Cu2O(100) surface bearing 5.6 bridging OH groups per nm², representing the native oxide of copper, reaction C6H6N* + H2 → aniline + H* at a full inhibitor layer of aniline (bound by aniline + OH* → C6H6N* + H2O; 4.2 per nm²), 1.43 nm² surface unit cell
functional: HSE06-D3(BJ)//r2SCAN+rVV10
remark: r2SCAN+rVV10 missed its lab check on layers' densities and losses; a higher saddle may lie on the way; a lower path may exist
transition-state energy relative to the separated reactants: 1.62 eV
highest barrier measured from an on-path minimum: 1.60 eV

amorphous SiO2 film surface with an areal OH density of 4.1/nm², reaction O-H* + MoO2Cl2 → O-MoO2Cl* + HCl at a full inhibitor layer of CF3COOH (bound by CF3COOH + OH* → C2O2F3* + H2O; 3.4 per nm²), 1.45 nm² surface unit cell
functional: ωB97M-V//r2SCAN+rVV10
remark: not checked against measurements; one patch of a glass that a learned potential made; the slab has a lower form
transition-state energy relative to the separated reactants: 0.96 eV
reaction barrier from the adsorbed state: 1.44 eV
ΔEr for forming the adsorbed products from the non-interacting reactants: 0.33 eV
ΔE_rxn (separated reactants → separated products): 0.58 eV

amorphous TiO2 with 4.1 OH per nm², reaction O-H* + Hf(NMe2)4 → O-Hf(NMe2)3* + HNMe2 (Hf(NMe2)4 = tetrakis(dimethylamido)hafnium) at a full inhibitor layer of pyridine (bound by pyridine + H* → C5H6N*; 1.4 per nm²), 1.46 nm² cell
functional: optB88-vdW//r2SCAN+rVV10
remark: not checked against measurements; from a constrained structure, not a true saddle; one patch of a glass that a learned potential made; the reference layer relaxed to a lower form
transition-state energy relative to the separated reactants: -1.26 eV
reaction barrier from the adsorbed state: 0.64 eV
shift of the transition-state energy by the inhibitor, inhibited less uninhibited surface, each at its best site: 0.91 eV

amorphous Al2O3 film surface with an areal OH density of 7.2/nm², reaction O-H* + AlMe2(OiPr) → O-AlMe(OiPr)* + CH4 (AlMe2(OiPr) = isopropoxodimethylaluminium) at a full inhibitor layer of bis(dimethylamino)dimethylsilane (bound by SiMe2(NMe2)2 + H* → SiC4H12N* + C2H7N; 1.8 per nm²), 1.11 nm² surface unit cell
functional: ωB97M-V//r2SCAN+rVV10
remark: not checked against measurements; one patch of a glass that a learned potential made; the slab has a lower form
transition-state energy relative to the separated reactants: -0.95 eV
reaction barrier from the adsorbed state: 1.02 eV
shift of the transition-state energy by the inhibitor, inhibited less uninhibited surface, each at its best site: 0.78 eV
ΔEr for forming the adsorbed products from the non-interacting reactants: -3.00 eV
ΔE_rxn (separated reactants → separated products): -2.64 eV